MACE-MPA-0 (machine-learned potential) gives V substituting for Mn in MnNiCu2 (space group I4/mmm) (1 in 9) a substitution energy E_sub of 0.35 eV.
r²SCAN+rVV10 gives cobalt at the rhodium position (CoRh) in rhombohedral RhBiF6 (space group R-3) (1 out of 4) (remark: doubtful: the run may have ended in a false, metastable or unconverged electronic or spin state) a substitution energy E_sub of -1.29 eV.
PBEsol predicts that molybdenum at the tungsten position (MoW) in tetragonal Rh9WSc2 (space group P4/mmm) (1 out of 4) has a substitution energy E_sub of 0.18 eV.
PBEsol predicts that tellurium at the boron position (TeB) (site 2 of 3) in tetragonal YB4 (space group P4/mbm) (1 out of 32) has a substitution energy E_sub of 5.14 eV.
HSE06 gives indium at the tin position (InSn) in monoclinic SnHf5Sb2 (space group C2/c) (1 out of 4) a substitution energy E_sub of 0.20 eV.
r²SCAN+D3(BJ)-ATM gives zirconium at the indium position (ZrIn) (next to 2 S and 2 Se) in tetragonal In5AgS4Se4 (space group P-42m) (1 out of 10) a substitution energy E_sub of -1.02 eV.
PBEsol predicts that bismuth at the silicon position (BiSi) in high-pressure clinoenstatite (MgSiO3) (1 out of 8) has a substitution energy E_sub of 7.48 eV.
MS1 predicts that fluorine at the oxygen position (FO) in trigonal Ru2SrO6 (space group P-31m) (1 out of 18) (remark: doubtful: it includes the strain energy of another functional's geometry) has a substitution energy E_sub of -2.21 eV.
r²SCAN+D3(BJ) predicts that yttrium at the hafnium position (YHf) (next to 2 S, 2 Se and 2 Te) in monoclinic ordered HfSSe0.5Te0.5 (space group Pm) (1 out of 8) has a substitution energy E_sub of -0.42 eV.
SevenNet-l3i5 (machine-learned potential) predicts that bismuth at the tellurium position (BiTe) in monoclinic SnAg2Se2Te (space group Cm) (1 out of 6) has a substitution energy E_sub of 0.45 eV.
r²SCAN+SOC gives bromine at the sulfur position (BrS) in orthorhombic Zn2CdSTe2 (space group Imm2) (1 out of 5) (remark: doubtful: it includes the strain energy of another functional's geometry) a substitution energy E_sub of 1.19 eV.
AM05 gives bismuth at the tellurium position (BiTe) (next to 1 Hg, 1 Mg and 2 Zn) in monoclinic ordered Mg0.5Hg0.25Zn0.25Te (space group Pm) (1 out of 16) a substitution energy E_sub of 1.83 eV.
SOGGA predicts that zinc at the cobalt position (ZnCo) in cubic Pt3Co (space group Pm-3m) (1 out of 8) (remark: doubtful: it includes the strain energy of another functional's geometry) has a substitution energy E_sub of -1.13 eV.
MACE-MPA-0 (machine-learned potential) gives zinc at the cobalt position (ZnCo) in tetragonal ZrCo2Si2 (space group I4/mmm) (1 out of 10) a substitution energy E_sub of 1.39 eV.
r²SCAN+rVV10 gives chlorine at the selenium position (ClSe) in monoclinic GaCsSe2 (space group C2/c) (1 out of 16) (remark: doubtful: it includes the strain energy of another functional's geometry) a substitution energy E_sub of 0.29 eV.
LDA gives lutetium at the molybdenum position (LuMo) in hexagonal Ir3Mo (space group P6_3/mmc) (1 out of 6) (remark: doubtful: it includes the strain energy of another functional's geometry) a substitution energy E_sub of -0.96 eV.